First-principles data

crystal; case; functional; remark; result
amorphous In-Ga-Zn oxide (In:Ga:Zn = 1:3:2); "Ga atom (bonded to 4 O; 3.78 Å from the defect) at interstitial H (charge +1; as a hydroxyl; nearest metals Ga at 2.5 Å, Zn at 2.7 Å, In at 2.8 Å, Ga at 3.4 Å and Ga at 3.4 Å)"; LAK on r²SCAN geometries; "such values missed their lab check; a learned potential made the glass"; quadrupole coupling C_Q of ⁷¹Ga -11.4 MHz
InGaZnO4 in the amorphous phase; "Ga atom (bonded to 4 O; 3.85 Å from the defect) at interstitial H (charge +1; as a hydroxyl; nearest metals Zn at 2.3 Å, Ga at 2.5 Å, Zn at 2.6 Å, Ga at 2.7 Å and Zn at 3.4 Å)"; HSE06 on r²SCAN geometries; "such values missed their lab check; a learned potential made the glass"; quadrupole coupling C_Q of ⁷¹Ga -29.0 MHz
amorphous 2:1:2 indium-gallium-zinc oxide; "Ga atom (bonded to 4 O; 3.52 Å from the defect) at interstitial H (charge -1; as a hydroxyl; nearest metals Ga at 2.5 Å, Ga at 2.6 Å, Zn at 2.7 Å, Zn at 2.7 Å and Zn at 3.0 Å)"; r2SCAN; "such values missed their lab check; a learned potential made the glass; it may ionize in a larger cell; metals trap two of the electrons, and in HSE06 such forms are almost never as stable as charge +1; includes a lasting rearrangement of the glass"; "quadrupole coupling C_Q of ⁷¹Ga -15.7 MHz; field-gradient asymmetry η 0.55"
amorphous In-Ga-Zn oxide (In:Ga:Zn = 1:4:1); Ga atom (bonded to 5 O at 1.87 to 2.04 Å) (the higher in coupling of 2 such), defect-free, quenched sample 1; HSE06 on r²SCAN geometries; "such values missed their lab check; a learned potential made the glass"; quadrupole coupling C_Q of ⁷¹Ga 20.9 MHz